{"formula": "gas-phase reaction Te(NEtMe)2 → Te(NHMe)(NEtMe) + C2H4", "xc": "ωB97M-V//PBE0-D3(BJ)", "remark": "not checked against measurements", "reaction enthalpy ΔH_r at T = 298 K [kJ mol⁻¹]": 78.6, "Gibbs free energy change of the reaction at 298 K and 1 bar [kJ mol⁻¹]": 26, "Gibbs free energy change of the reaction at 500 K and 1 bar [kJ mol⁻¹]": -10, "Gibbs free energy change of the reaction at 700 K and 1 bar [kJ mol⁻¹]": -46}